Simulation summary

[r2SCAN+rVV10] orthorhombic K2SiN2 [Ibam, no. 72]: average volume per atom = 16.1 Å³ per atom
[DFT-PBE] orthorhombic NbVCl6 [Fdd2, no. 43]: D_calc = 2.92 g/cm³, decomposition energy ΔEd (compound minus competing phases) = 51 meV atom⁻¹, cohesive energy (E_coh) = 3.89 eV atom⁻¹, density of states at the Fermi energy = 0.65 per eV per atom
[DFT-r2SCAN] Ti2Ru4GeSi [P4/mmm]: D_calc = 9.24 g/cm³, decomposition energy ΔEd (compound minus competing phases) = 2 meV atom⁻¹, cohesive energy (E_coh) = 6.25 eV atom⁻¹
[r2SCAN+U] tetragonal CoAs2O4 [P4_2/mbc, no. 135]: maximum altermagnetic splitting ΔE_max = 0.21 eV, mean altermagnetic spin-splitting energy ⟨ΔE⟩ = 0.028 eV, altermagnetic (AM) stabilisation energy ΔE = min(E_non-AM) − min(EAM) = 2.6 meV per magnetic atom